Al replacing Ti (Al_Ti) in Ruddlesden-Popper TiSr₂O₄ (I4/mmm) (Δμ at the growth limit of lowest defect ΔH_f) was studied in r2SCAN with HSE06 band edges (remark: further charges may be stable), where its defect formation energy at mid-gap equals -0.12 eV.